hcp Re: theory against experiment

Thermal expansion at 300 K: calculated: DFT (r2SCAN) 5.844 10⁻⁶/K; PET-OMAD-S (machine-learned potential) 6.848 10⁻⁶/K; DFT (PBEsol) 5.505 10⁻⁶/K | experiment: 6.7 10⁻⁶/K (hcp, 293 K)
Melting point: calculated: DFT (PBEsol) 3150 K; DFT (r2SCAN) 2731 K | experiment: 3453 K (ε); 3167 °C, or 3440 K (hcp)
Young's modulus: calculated: PBE+D3 479 GPa; DFT (PBE) 451 GPa; optB88-vdW 440 GPa; revTPSS 506 GPa; r2SCAN+rVV10 481 GPa; r2SCAN0 520 GPa; DFT (r2SCAN) 472 GPa; B3LYP 449 GPa; PBE0 516 GPa; r2SCAN+D4 476 GPa; DFT (PBEsol) 484.1 GPa; vdW-DF-cx 478 GPa; hybrid DFT (HSE06) 500 GPa; DFT (LDA) 502 GPa | experiment: 460 GPa (hcp, 293 K); 460.91 GPa (hcp, annealed); 469 GPa (hcp); 466 GPa (293 K)